formula & symmetry & case & theory & remark & result \\
\hline
HfZrO4 & Pc & C on O's site next to Mg on Hf's site, polar orthorhombic phase, Hf and Zr in alternate (001) planes, charge -2, on the O site with 2 Hf at 2.04 to 2.14 Å and 1 Zr at 2.17 Å, atom: C with 1 O at 1.53 Å, 2 Zr at 2.13 to 2.47 Å, 1 Hf at 2.18 Å and 1 Mg at 2.21 Å, part of the defect & r²SCAN & - & C Bader charge q (ground state) -1.00 e \\
TaN(100) (cubic, clean, distorted) & - & C atom (bonded to N and 5 Ta of the surface) of reacted CF2 (split into C (on N and Ta) and 2 × F (on Ta)), coverage 0.65 per nm² & r2SCAN on r2SCAN+rVV10 geometries & the thin slab distorts; the surface is metastable, as it has a lower form; other products may be lower & ground-state QTAIM charge of C -0.59 e; q_Bader(C) with the core hole (hole charge included) -1.07 e; extra electrons in the adsorbate's Bader volumes with the core hole relative to the ground state (overestimate of charge transfer) 1.49 \\
bare Rh(111) & - & C atom (in CO; bonded to O, and to 3 Rh of the surface) of the adsorbed product of the step Ni(CO)4 → Ni(CO)3* + CO*, coverage 1.01 per nm² & r2SCAN on r2SCAN+rVV10 geometries & the product may have lower forms & ground-state QTAIM charge of C 0.77 e; q_Bader(C) with the core hole (hole charge included) 0.06 e; extra electrons in the adsorbate's Bader volumes with the core hole relative to the ground state (overestimate of charge transfer) 1.17 \\
dimerized Si(100) (2×1) with a monolayer of H, one on each dimer atom & - & C atom (in C7H9Mn; bonded to 3 C and Mn) of the adsorbed product of the step Si-H* + Mn(EtCp)2 → Si-Mn(EtCp)* + EtCpH, coverage 0.85 per nm² & r2SCAN on r2SCAN+rVV10 geometries & the product may have lower forms & ground-state QTAIM charge of C -0.05 e; q_Bader(C) with the core hole (hole charge included) -1.20 e; extra electrons in the adsorbate's Bader volumes with the core hole relative to the ground state (overestimate of charge transfer) 0.26 \\
amorphous SiO2 slab with 2.1 –OSiMe3/nm² and 2.1 OH/nm² on its surface & - & surface C atom (bonded to 3 H, and to C of the adsorbate; 1.6 Å below the adsorbate-free surface's top heavy atom) beside reacted 3-hexyne (turned into C7H13 (with CH3 from the slab, on Si)), coverage 0.69 per nm² & r2SCAN on r2SCAN+rVV10 geometries & one small patch, and a learned potential made the glass; the surface is metastable, as it has a lower form; other products may be lower & ground-state QTAIM charge of C 0.02 e; q_Bader(C) with the core hole (hole charge included) -1.13 e \\
hydroxylated (-111) surface of monoclinic HfO2 with 2.3 terminal and 2.3 bridging OH groups per nm² & - & C atom (bonded to O and Co; C-O 1.14 Å, C-Co 1.78 Å) of intact adsorbed Co(CO)3(NO), coverage 0.76 per nm² & r2SCAN on r2SCAN+rVV10 geometries & a bond of the surface opens & ground-state QTAIM charge of C 0.98 e \\
hydroxylated α-Al2O3(0001), with 15.3 bridging OH per nm² & - & C atom (in a molecule with no bond to the surface; bonded to 3 C and Ru; one of 2 alike) of intact adsorbed tricarbonyl(2,3-dimethylbutadiene)ruthenium, coverage 0.73 per nm² & r2SCAN on r2SCAN+rVV10 geometries & - & ground-state QTAIM charge of C -0.12 e; q_Bader(C) with the core hole (hole charge included) -1.19 e; extra electrons in the adsorbate's Bader volumes with the core hole relative to the ground state (overestimate of charge transfer) 0.06 \\
CuAu-I ordered In0.5Ga0.5As & - & carbon–tellurium defect pair (C_As–Te_As), In and Ga in alternate (001) planes (the real alloy is mostly random), charge 0, atom: C with 2 Ga at 2.00 to 2.03 Å and 2 In at 2.26 Å, part of the defect & r²SCAN & - & C Bader charge q (ground state) -1.20 e \\
bare (0001)-oriented β-Si3N4 surface & - & C atom (bonded to H and 2 C; C-C 1.36 to 1.48 Å; one of 4 alike) of adsorbed MgCp2 (with a ligand detached from its metal), coverage 0.67 per nm² & r2SCAN on r2SCAN+rVV10 geometries & the surface is metastable, as it has a lower form; partly dissociated, with a bond stretched by over 18%; at best metastable, as a reacted form is lower & ground-state QTAIM charge of C -0.14 e; q_Bader(C) with the core hole (hole charge included) -1.19 e; extra electrons in the adsorbate's Bader volumes with the core hole relative to the ground state (overestimate of charge transfer) 0.19; initial-state C 1s CLS range over like atoms (max − min) 0.43 eV \\
clean bixbyite In2O3(111) surface & - & C atom (bonded to H and 2 C) of intact adsorbed acetylacetone (enol), coverage 0.56 per nm² & r2SCAN on r2SCAN+rVV10 geometries & at best metastable, as a reacted form is lower & ground-state QTAIM charge of C 0.03 e; q_Bader(C) with the core hole (hole charge included) -1.23 e; extra electrons in the adsorbate's Bader volumes with the core hole relative to the ground state (overestimate of charge transfer) 0.24 \\
4H-SiC & - & titanium–nitrogen defect pair (Ti_Si–N_i), 4H polytype, charge -1, on the Si site with 4 C at 1.88 to 1.89 Å and the C site with 4 Si at 1.88 to 1.90 Å & r²SCAN & - & Bader charge of one C atom 1.5 Å from the defect center -1.31 e; average Bader charge of 2 C atoms 2.3 Å from the defect center -2.55 e; Bader charge of one Si atom 2.5 Å from the defect center 2.83 e; Bader charge on a single C atom at 2.8 Å from the defect centre, the lower of 2 distinct values there -2.73 e; C QTAIM charge (single atom, 2.8 Å from the defect centre, higher-valued of 2 site types there) -2.60 e; average Bader charge of 2 Si atoms 2.8 Å from the defect center 2.75 e \\
adsorbate-free W (110) facet & - & C atom (bonded to 3 C, and to W of the surface) of intact adsorbed Ru(EtCp)2, coverage 0.88 per nm² & r2SCAN on r2SCAN+rVV10 geometries & partly dissociated, with a bond stretched by over 18% & ground-state QTAIM charge of C -0.22 e; q_Bader(C) with the core hole (hole charge included) -1.07 e; extra electrons in the adsorbate's Bader volumes with the core hole relative to the ground state (overestimate of charge transfer) 0.89 \\
clean (111)-oriented Cu2O surface & - & C atom (bonded to O and 2 C, and to O of the surface) of intact adsorbed hexafluoroacetylacetone (enol), coverage 0.81 per nm² & r2SCAN on r2SCAN+rVV10 geometries & another termination may be more stable; the surface is metastable, as it has a lower form; includes a rearrangement of the slab; at best metastable, as a reacted form is lower; less sure, as electrons probably drifted into a level that the hole pulls down & q_Bader(C) with the core hole (hole charge included) -0.02 e; extra electrons in the adsorbate's Bader volumes with the core hole relative to the ground state (overestimate of charge transfer) 0.65 \\
(2×2)-O_fcc/Ir(111) at θ_O = 0.25 & - & C atom (bonded to 3 H and N; one of 4 alike) of intact adsorbed SiH2(NMe2)2, coverage 0.98 per nm² & r2SCAN on r2SCAN+rVV10 geometries & at best metastable, as a reacted form is lower & ground-state QTAIM charge of C 0.37 e; q_Bader(C) with the core hole (hole charge included) -0.77 e; extra electrons in the adsorbate's Bader volumes with the core hole relative to the ground state (overestimate of charge transfer) 0.34; initial-state C 1s CLS range over like atoms (max − min) 0.14 eV \\
bare Si0.5Ge0.5(100), with buckled dimers (p(2×2)) & - & C atom (bonded to 3 H and Si; one of 6 alike) of intact adsorbed SiMe3(NHSiMe3), coverage 0.82 per nm² & r2SCAN on r2SCAN+rVV10 geometries & one random arrangement of the alloy & ground-state QTAIM charge of C -0.74 e; q_Bader(C) with the core hole (hole charge included) -1.42 e; extra electrons in the adsorbate's Bader volumes with the core hole relative to the ground state (overestimate of charge transfer) 0.15; initial-state C 1s CLS range over like atoms (max − min) 0.43 eV \\
clean (100)-oriented TiN surface & - & C atom (bonded to O and S, and to N of the surface) of intact adsorbed COS, coverage 0.86 per nm² & r2SCAN on r2SCAN+rVV10 geometries & - & ground-state QTAIM charge of C 1.00 e; q_Bader(C) with the core hole (hole charge included) -0.17 e; extra electrons in the adsorbate's Bader volumes with the core hole relative to the ground state (overestimate of charge transfer) 1.45 \\